Calculated properties

rhombohedral Si2CGe in R3m, #160 by DFT-PBEsol → volume 14.7 Å³ per atom